Q: What does PBE give for tetragonal ordered Sc0.5Al0.5N in P4/mmm, No. 123 ((110) in-plane biaxial strain of +2%, no out-of-plane cell relaxation)?
A: The lowest optical phonon at the zone centre (negative if imaginary) is -107.2 cm⁻¹.

Q: What does WC give for an atomically thin sheet of TiSnSSe3 (+2% uniaxial strain along the shortest lattice vector)?
A: The theoretical band gap is 0.0 eV.